{"formula": "Ca1 Ge2 Mn1 Pt1", "sg": "I-4m2", "xc": "r2SCAN", "d ln M/d ln V": 0.52, "bulk modulus under hydrostatic loading [GPa]": 93.3}
{"formula": "Al5 Fe6 Nb1", "sg": "Immm", "xc": "r2SCAN", "d ln M/d ln V": 2.57, "bulk modulus under hydrostatic loading [GPa]": 109}